* Li₂(NH₃)CN₂ (P1): r2SCAN+rVV10 V/N 10.6 Å³/atom
* SrLaPt₂Sb₂ (P3̄m1): DFT (r2SCAN) magnetization M 0.00 μB per atom
* CsInBr₂Cl (I4/mmm): r2SCAN+rVV10 heat of formation -1.53 eV/atom
* TaW₂SbS₆ (C2/m), treated as non-magnetic: optB86b-vdW heat of formation -0.85 eV/atom
* AlI₂Br (Cmc2₁): hybrid DFT (HSE06) calculated energy gap 4.10 eV
* CsInO2 (R-3m), carriers: electrons: a model fitted to full electron-phonon transport (PBEsol, on bands fitted to HSE06's) maximum n-type power factor (direction-averaged, from a model fitted to full matrix elements) 2.6 μW/(cm K²)
* CoNiSi₄ (P4/mmm): DFT (r2SCAN) magnetization M 0.00 μB per atom
* CsLiCd₂Bi₂ (P3̄m1), temperature: 300, doping: 20: DFT (r2SCAN) calculated bandgap including spin-orbit coupling (negative if the bands overlap) 0.03 eV
* Li2AgAlB4 (R-3m): r2SCAN+rVV10 calculated energy gap 0.00 eV
* TlBF₄ (I4₁/amd): DFT (r2SCAN) low-frequency dielectric constant 7.3
* CaSc₂GaC (P4/mmm): DFT (r2SCAN) calculated energy gap 0.00 eV
* MgAs (F4̄3m): r2SCAN+rVV10 (remark: the magnetic order is undecided) magnetization M 0.20 μB per atom
* Mn₂SnS₄ (Cmmm): r2SCAN+rVV10 V/N 19.8 Å³/atom
* ZrTiTc₂ (Fm3̄m): isotropic Eliashberg theory in r2SCAN isotropic Eliashberg Tc 0.9 K
* ZnTi(BO₃)₂ (R3̄): DFT (r2SCAN) volumetric mass density 4.21 g/cc, atomisation energy per atom 6.16 eV/atom
* LiCu₃Te₂ (R3̄m): DD-r2SCANH with spin-orbit coupling calculated energy gap 1.23 eV